Calculated properties

crystal	space group	theory	remark	relative energy vs. the P42/m polymorph [meV/atom]
hexagonal platinum(II) oxide (PtO)	P63mc, #186	SCAN	doubtful: it includes the strain energy of another functional's geometry	479.8